With r²SCAN+rVV10, we obtain for Bi2AlSe2BrCl4 in P-1 a modulus of rigidity of 13 GPa and a tensile modulus of 33 GPa.
With r²SCAN+U, we obtain for Li2CoSiO4 in Pna2_1 a modulus of rigidity of 47 GPa and a tensile modulus of 122 GPa.
Calculations on DyOF in R-3m with r2SCAN yield a modulus of rigidity of 73 GPa and a tensile modulus of 189 GPa.
Calculations on BaCuGa in P2_13 with r2SCAN yield a modulus of rigidity of 20 GPa and a tensile modulus of 52 GPa.